compound	space group	system	functional	result
Ta5VPd2	P-4m2	-	PBEsol	DOS within ~0.2 eV of E<sub>F</sub> 1.162 states/eV per atom; spin polarization ratio near the Fermi energy 6.47 %; largest on-site spin moment 0.205 Bohr magnetons
Np2Rh2Sn	P4/mbm	+1% uniaxial strain along [001]	r²SCAN	DOS within ~0.2 eV of E<sub>F</sub> 0.906 states/eV per atom; spin polarization ratio near the Fermi energy 50.03 %; largest on-site spin moment 3.335 Bohr magnetons; ΔE vs. the undeformed cell 0.518 meV per atom; σ<sub>uniaxial</sub> (tensile > 0) 0.865 GPa
Ta<sub>5</sub>CN<sub>4</sub>	R-3m	at 3 gigapascals	r²SCAN	DOS within ~0.2 eV of E<sub>F</sub> 0.339 states/eV per atom
Sc<sub>3</sub>Ru<sub>2</sub>Ga	P4/mmm	+2% (001) biaxial strain	TM	DOS within ~0.2 eV of E<sub>F</sub> 0.501 states/eV per atom; ΔE vs. the undeformed cell 8.880 meV per atom; average in-plane stress (tensile positive) 4.136 GPa
BaPd<sub>2</sub>AsSb	I4/mmm	strained +2.25% in shear between [001] and [110]	SG4	DOS within ~0.2 eV of E<sub>F</sub> 0.456 states/eV per atom
Ca2Pt	R-3m	on the lattice of Ba2Pt	HSE06	DOS within ~0.2 eV of E<sub>F</sub> 0.371 states/eV per atom; average v<sub>F</sub> 3.767 10⁵ m/s
tetra-auricupride (AuCu)	-	-	PBEsol	DOS within ~0.2 eV of E<sub>F</sub> 0.278 states/eV per atom; average v<sub>F</sub> 9.605 10⁵ m/s
Hf2Al2NbN5	R-3m	-	HSE06	DOS within ~0.2 eV of E<sub>F</sub> 0.119 states/eV per atom
NbCu<sub>3</sub>	Fm-3m	-	LAK	DOS within ~0.2 eV of E<sub>F</sub> 0.379 states/eV per atom; average v<sub>F</sub> 4.105 10⁵ m/s
SrCu<sub>2</sub>SnSb<sub>2</sub>	P-3m1	-	r2SCAN+SOC	DOS within ~0.2 eV of E<sub>F</sub> 0.153 states/eV per atom
MgLa<sub>3</sub>N	Pmmm	-3% (010) biaxial strain	r²SCAN	DOS within ~0.2 eV of E<sub>F</sub> 0.947 states/eV per atom; ΔE vs. the undeformed cell 11.62 meV per atom; average in-plane stress (tensile positive) -2.191 GPa
Ti<sub>6</sub>CSe<sub>2</sub>	C2/m	-1.2% (001) biaxial strain	rMS-RPBEl	DOS within ~0.2 eV of E<sub>F</sub> 0.644 states/eV per atom